When tetragonal CaLa2Te4 [I-42d] is calculated with the Wannier-Mott model (on r²SCAN's masses and permittivity) (remark: by the Wannier-Mott model), the calculated electron–hole binding energy counted in the optical gap E_opt is 0.03 eV.
When monoclinic Sr2H2IBr [P2_1/m] is calculated with r²SCAN+rVV10, the enthalpy of formation is -1.50 eV per atom.
We ran r²SCAN+rVV10 on tetragonal Ge4Si [I4_1/a] and found that its largest principal effective mass of holes is 0.25 mₑ, its energy separation between the highest and second-highest valence bands at the VBM k-point is 0.00 eV, its minimum energy separation to the next conduction band for states near the CBM is 0.29 eV, its minimum splitting between the top two valence bands near the VBM is 0.00 eV and its n-type Nv*K* is 14.6.
When monoclinic Sb2SiS4F4 [C2] is calculated with r²SCAN+rVV10 with independent particles and HSE06's gap, at long wavelengths, the zero-frequency birefringence at the independent-particle level is 0.581 and the independent-particle refractive index in the long-wavelength limit is 2.35.